Ag2InSn [P3m1] by PET-MAD-S 1.6 (machine-learned potential) → formation energy from the elements 0.1 eV atom⁻¹
molybdenum niobium germanide (Mo₂NbGe₆) [C222, No. 21] by DFT-LDA → formation energy from the elements -0.2 eV atom⁻¹
yttrium scandium aluminum nitride (YSc₂AlN₄) [I4̄m2, No. 119] by DFT (PBE) (remark: doubtful: it includes the strain energy of another functional's geometry) → formation energy from the elements -1.5 eV atom⁻¹
strontium hafnium niobium oxide (Sr₃Hf₂NbO₉) [P3̄m1, No. 164] by DFT (PBEsol) → formation energy from the elements -3.3 eV atom⁻¹
silver silicide (AgSi₄) [Fmmm, No. 69] by DFT (PBEsol) → formation energy from the elements 0.3 eV atom⁻¹
GaAgSeTe [I2₁2₁2₁, No. 24] by DFT (PBE) (remark: doubtful: it includes the strain energy of another functional's geometry) → formation energy from the elements -0.4 eV atom⁻¹
Ni3ZnSi [Pm-3m] by DFT-LDA → formation energy from the elements 0.3 eV atom⁻¹
Ru-Ir-Cu-Al compound RuIrCu₄Al₆ [P2/m, No. 10] by DFT-LDA → formation energy from the elements -0.3 eV atom⁻¹